h-boron nitride, complex formed by C incorporated on the N sublattice and a N vacancy defect (CN–VN), at the measured lattice, charge +1, spin 1/2, about Cs symmetry, nucleus: B with 2 N at 1.43 to 1.44 Å and 1 C at 1.54 Å, 1.54 Å from the atom with the most spin
functional: DD-PBE0 on HSE06 geometries
isotropic component of the boron-11 hyperfine interaction: -18.4 MHz
¹¹B anisotropic hyperfine constant b (A∥ = a + 2b): -1.73 MHz
C_Q(¹¹B): 4.05 MHz
N↑ − N↓ in the atom's Voronoi cell: 0.027 electrons